Computed values

wurtzite AlN with 33.3% Y on the cation sublattice ((0001) layer under equibiaxial strain of +3%, one Al32Y16N48 special quasi-random cell, domain-wall-free polarity inversion through the h-BN-like layered structure) was studied in r2SCAN+rVV10, where its Psp (half the switching charge along c) equals 88.5 μC/cm2, its anion switching displacement relative to the cations (mean) equals 0.923 Å and its path-averaged dynamical charge of the anion equals -3.08 e.

wurtzite ZnS with 4.17% Mg on the cation sublattice (zero stress, one Zn46Mg2S48 SQS supercell, coherent switching path through the planar layered-hexagonal structure) was studied in LDA, where its Psp (half the switching charge along c) equals 65.7 μC/cm2.

ZrO2 in the polar orthorhombic Pca2_1 phase (coherent (nucleation-free) switching via the tetragonal phase, (101) film, -3% biaxial strain) was studied in r2SCAN (remark: not checked against measurements), where its Psp (half the switching charge along c) equals 58.5 μC/cm2.

wurtzite AlN with O on 6.25% of the anion sites and compensating vacancies on 2.08% of the cation sites ((0001) film at -3% biaxial strain, Al47N45O3 cell, uniform polarization reversal through the layered hexagonal structure) was studied in r2SCAN+rVV10, where its Psp (half the switching charge along c) equals 145.6 μC/cm2, its anion switching displacement relative to the cations (mean) equals 1.272 Å and its path-averaged dynamical charge of the anion equals -2.83 e.